Mg(10$\bar{1}$0) with a Nb$_{4}$O$_{5}$(101) overlayer was studied in r2SCAN+rVV10, where its work of separation equals 1.84 J/m^2, its shortest nearest-neighbor distance across the interface equals 1.95 angstrom and its contact potential difference Φ(film) − Φ(substrate) equals -0.104 eV.
Ca$_{4}$Sb$_{2}$O(001) with a BP(100) overlayer, lattice match 2 was studied in r2SCAN+rVV10, where its work of separation equals 1.61 J/m^2, its shortest nearest-neighbor distance across the interface equals 2.26 angstrom and its interface dipole Δ equals 1.63 eV.
the interface of β-Al$_{0.25}$In$_{0.5}$Ga$_{1.25}$O$_{3}$ with β-AlIn$_{0.5}$Ga$_{0.5}$O$_{3}$, pseudomorphic on β-Al$_{0.25}$In$_{0.5}$Ga$_{1.25}$O$_{3}$(001) was studied in a dielectric-dependent hybrid + spin-orbit coupling (remark: this method failed a lab check: barrier for holes), where its valence band step from the second layer to the first layer equals 0.257 eV.
RbLaO$_{2}$(0001) deposited on cubic HfO$_{2}$(111) was studied in r2SCAN+rVV10 with HSE06 band edges, where its valence band step from the substrate to the film equals 4.25 eV and its conduction band step from the substrate to the film equals 3.56 eV.